When a neutral Co-on-Mo antisite (site 2 of 2) in Mo₂Rh₃Co₃ (P6̄m2) (24-atom cell, chemical potentials of the pure elements) is calculated with PET-OMat-S (machine-learned potential), the defect formation enthalpy ΔH_f is 0.88 eV.
We ran r²SCAN on a neutral Au-on-K antisite in K2AuSb (Cmcm) (32-atom cell, from the pure elements) and found that its defect formation enthalpy ΔH_f is 0.98 eV.
When a neutral Ga monovacancy (4-fold site) in VGa₂O₄ (Imma) (28-atom cell, chemical potentials of the pure elements) is calculated with HSE (remark: doubtful: it includes the strain energy of another functional's geometry), the defect formation enthalpy ΔH_f is 1.29 eV.
We ran PET-OMat-S (machine-learned potential) on a neutral Ga-on-As antisite (site 6 of 6) in Ga₇PAs₆ (R3m) (42-atom cell, chemical potentials of the pure elements) and found that its defect formation enthalpy ΔH_f is 1.90 eV.
We ran LDA on a neutral Co-on-Sn antisite in Fe₂CoSnN (P4/mmm) (30-atom cell, chemical potentials of the pure elements) (remark: doubtful: it includes the strain energy of another functional's geometry) and found that its defect formation enthalpy ΔH_f is 0.35 eV.
When the neutral O interstitial in ordered SnS₀.₂Te₀.₈ (C2/m) (30-atom cell, chemical potentials of the pure elements) is calculated with r²SCAN (remark: doubtful: the cells may differ in a second way, such as a distortion that only some of them made, so their differences needn't come from the stated change), the defect formation enthalpy ΔH_f is -1.12 eV.
When a neutral B monovacancy (site 4 of 4) in GaB₂P₃ (Cm) (24-atom cell, chemical potentials of the pure elements) is calculated with SOGGA (remark: doubtful: the cell, or its vacuum, may be too small for this result), the defect formation enthalpy ΔH_f is 2.05 eV.
When a neutral Sn-on-Rh antisite in La₃Rh₂PtSn₃ (P31m) (27-atom cell, chemical potentials of the pure elements) is calculated with HSE (remark: doubtful: it includes the strain energy of another functional's geometry), the defect formation enthalpy ΔH_f is 0.90 eV.